Within PBEsol, a neutral antimony-site vacancy (site 3 of 7) in In2Ga5Sb7 (#1) (28-atom supercell, elemental reference states) is found to have a formation energy of 2.10 eV.
Within r2SCAN, a substitutional sulfur impurity at the oxygen site in CaIrO3 (#182) (1 in every 18 substituted) is found to have a lattice constant a of 5.539 Å, a lattice constant c of 5.203 Å, a mean distance from the doped site to its 2 nearest neighbours of 2.282 Å and a change in volume per atom of 2.695 %.
AgSO4 (P-1) was studied in HISS, where its density of states within about 0.4 eV of the Fermi level equals 0.278 states/eV per atom.
Within HSE12s, the (0001) surface of Mg6Ir2Ag (P-3m1) (8.5 Å film) is found to have a density of states within about 0.2 eV of the Fermi level of 0.275 states/eV per atom.
Within PET-OMat-S (machine-learned potential), NbMoAs4 (#10) is found to have a volume of 17.9 Å³/atom.
A neutral Cd vacancy (next to 2 S and 2 Se) in MgCd3S3Se (Cm) (48-atom cell) was studied in PBEsol+D3 (remark: doubtful: the moment doesn't fit the electron count, so bands are partly filled on this k-mesh), where its net spin moment of the cell equals 0.804 μB and its largest spin moment on one atom equals 0.089 μB.
Y4TeSe2 (#166) was studied in OFR2 (remark: doubtful: it includes the strain energy of another functional's geometry), where its formation energy equals -1.50 eV/atom.
Within PBEsol, Y3PBi2(10-10) surface (#164) (10.9-Å-thick slab) is found to have a surface energy of 1.34 J/m2.
Within r2SCAN, a substitutional lead impurity at the gallium site (2-fold site) in ScNiGa4 (#11) (1 in every 16 substituted) is found to have a substitution energy of 1.23 eV.
Within HSE06, SiGe5O12 (#8) is found to have a theoretical band gap of 5.51 eV.
Within HSE06, a substitutional gallium impurity at the gold site (14-fold site) in Mg4Au3Cu (#166) (1 in every 12 substituted) is found to have a substitution energy of 0.91 eV.
Within HSE06, a neutral Ir vacancy in IrAsTe (P21/c) (24-atom cell, from the pure elements) (remark: doubtful: it includes the strain energy of another functional's geometry) is found to have a formation energy of 4.23 eV.
Within PET-OMat-S (machine-learned potential), Mn5ZnGa4 (#123) is found to have a lowest optical phonon at the zone centre (negative if imaginary) of 59.79 cm⁻¹.
A neutral molybdenum-site vacancy (site 1 of 2) in ZrMoN2 (#148) (simulation box of 48 atoms) was studied in PBEsol, where its density of states within about 0.4 eV of the Fermi level equals 0.333 states/eV per atom.
Within WC, Mg6SeSTe4 (#8) (remark: doubtful: it includes the strain energy of another functional's geometry) is found to have an energy of mixing from Mg3STe2 and Mg3SeTe2 in the Imm2 structure of 0.496 meV/atom.
Within PBEsol, the (010) surface of Sr3SSe2 (Immm) (9.2 Å film) is found to have a theoretical smallest direct gap of 2.184 eV.